Simulation summary

Within r2SCAN+rVV10, K₂TlCuCl₆ in I4/m is found to have a total spin moment M_spin with spin–orbit coupling (SOC) of 0.06 μB per formula unit. Fe2Sb3As in Pm was studied in r²SCAN, where its total spin moment M_spin with spin–orbit coupling (SOC) equals 0.92 μB per formula unit. Within r²SCAN, Ba6CuAu in P-31c is found to have a total spin moment M_spin with spin–orbit coupling (SOC) of 0.52 μB per formula unit. Ba₂LaPt in Amm2 was studied in r2SCAN+rVV10, where its total spin moment M_spin with spin–orbit coupling (SOC) equals 0.14 μB per formula unit.